First-principles data

Crystal, Space group, Method, net magnetic moment μ [μB/atom]
Ba2MgGe2O7, P-421m, r2SCANh, 0.00